Computed values

EuAu2Si2 [No. 139]
functional: r2SCAN
states at the Fermi level: 0.47 per eV per atom

Rh3AgZn4 [No. 123]
functional: r2SCAN
states at the Fermi level: 0.36 per eV per atom

Ca4MgPd3 [No. 140]
functional: r2SCAN
states at the Fermi level: 0.43 per eV per atom

FeNiPt [No. 38]
functional: r2SCAN
states at the Fermi level: 0.59 per eV per atom

Cu2BeGeSe4 [No. 121]
functional: r2SCAN
states at the Fermi level: 0.017 per eV per atom

Ti6ZnAs2 [No. 189]
functional: r2SCAN
states at the Fermi level: 0.71 per eV per atom

Ni3Pd2Pt [No. 2]
functional: r2SCAN
states at the Fermi level: 0.93 per eV per atom

BaZnAs [No. 12]
functional: r²SCAN+rVV10
states at the Fermi level: 0.059 per eV per atom

La2YPt3Ge4 [No. 115]
functional: r2SCAN
states at the Fermi level: 0.36 per eV per atom

MgIn11 [P4/mmm]
functional: r2SCAN
states at the Fermi level: 0.41 per eV per atom

CaCu [No. 63]
functional: r2SCAN
states at the Fermi level: 0.53 per eV per atom

PdPt5Sn2 [No. 55]
functional: r2SCAN
states at the Fermi level: 0.28 per eV per atom

zinc-blende HgSe [F-43m]
functional: r²SCAN+rVV10
states at the Fermi level: 0.007 per eV per atom

La4MgGa2 [R-3m]
functional: r2SCAN
states at the Fermi level: 0.94 per eV per atom

Ca2Pd6As [No. 12]
functional: r2SCAN
states at the Fermi level: 0.43 per eV per atom

BaLa3Ru [Amm2]
functional: r2SCAN
states at the Fermi level: 0.78 per eV per atom